DFT results

According to HSE06 hybrid DFT, silver thallium indium sulfide (Ag2TlInS4) (space group I-4, tetragonal) has a calculated band gap of 0.9 eV.
At the r2SCAN meta-GGA level, Tl2NbO3F (space group I4mm, tetragonal) (-0.5% uniaxial strain along [100]) (remark: doubtful) shows a shortest distance from Nb to its first shell of neighbours of 1.821 Å.
At the HSE06 hybrid DFT level, ordered Hf0.25Zr0.5Ti0.25N (space group Fmmm, orthorhombic) shows a calculated band gap of 0.0 eV.
According to r2SCAN meta-GGA, ordered PbSe0.5S0.5 (space group P4/mmm, tetragonal) (-0.75% biaxial strain in the (001) plane) has an energy relative to the unstrained cell of 1.504 meV/atom and a mean in-plane stress, positive in tension of -1.120 GPa.
At the PET-MAD-S 1.6+D3(BJ) (machine-learned potential) level, Kr (space group P63/mmc) shows a volume of 47 Å³/atom.
According to HSE06 hybrid DFT, copper indium manganese selenide (Cu2InMnSe4) (space group I-42m, tetragonal) has a largest spin moment on one atom of 4.277 μB.
At the Stillinger-Weber (force field) level, CdHg2Zn2Se5 (space group R3m) (R3m order with 12% unlike pairs) shows an elastic constant C44 of 19.42 GPa, a highest zone-centre vibration of the computed cell of 318.2 cm⁻¹, an energy relative to the R3m order with 0% unlike pairs of -0.087 meV/atom, a Poisson's ratio (Hill average) of 0.317, a longitudinal speed of sound in a polycrystal of 3.669 km/s and a transverse speed of sound in a polycrystal of 1.900 km/s.
At the PET-OMAD-S (machine-learned potential) level, LuPd3Au (space group P-1) shows a transverse speed of sound in a polycrystal of 1.857 km/s and an elastic Debye temperature of 243.4 K.